Simulation summary

We ran r²SCAN+D3(BJ) on an AgCu(001) slab (space group P4/nmm) (14.0 Å film) and found that its DOS within ~0.2 eV of E_F is 0.279 states/eV per atom.

We ran optB86b-vdW on a MgRuNiAl(110) slab (space group F-43m) (8.4 Å film) (remark: doubtful) and found that its DOS within ~0.2 eV of E_F is 0.764 states/eV per atom.

We ran HSE12s on a TiNbV(110) slab (space group P4/nmm) (4.5 Å film) and found that its DOS within ~0.2 eV of E_F is 1.234 states/eV per atom.

When a film, in (111) orientation, of K2TcCl6 (about 11 Å thick, with Ag for the outermost K) is calculated with LDA, the DOS within ~0.2 eV of E_F is 1.153 states/eV per atom.

When a Ta2WMn(110) slab (space group Fm-3m) (11.1 Å film) is calculated with HISS, the DOS within ~0.2 eV of E_F is 0.458 states/eV per atom, the spin polarization near E_F is -22.27 % and the maximum site-projected spin moment is 4.029 Bohr magnetons.

We ran LDA on a ScTiN(010) slab (space group Pnma) (9.4 Å film) and found that its DOS within ~0.2 eV of E_F is 0.889 states/eV per atom.

We ran HSE06 on a Mn(0001) slab (space group P6_3/mmc) (9.9 Å film) and found that its DOS within ~0.2 eV of E_F is 0.585 states/eV per atom.

When a V3Ru5(100) slab (space group Pbam) (13.0 Å film) is calculated with vdW-DF-C09, the DOS within ~0.2 eV of E_F is 0.708 states/eV per atom.